Calculated properties

Li2GdSiN3 (C2/m) by r²SCAN -> bulk modulus 86 GPa
Ca3LaH9 (P-3m1) by r²SCAN -> bulk modulus 51 GPa
KBa7Cu4(AsO4)7(SO4) (Pm) by r²SCAN+U -> bulk modulus 54 GPa
Ca3Ga3Ge2SbO14 (P321) by PBEsol -> bulk modulus 107 GPa
V2B2C (R-3m) by r²SCAN -> bulk modulus 264 GPa
LaP2O2N3 (P2_1/c) by r²SCAN -> bulk modulus 143 GPa
LaPd2Ge (Pnma) by r²SCAN -> bulk modulus 108 GPa
KMo2SbSe (P-6m2) by r²SCAN+rVV10 -> bulk modulus 28 GPa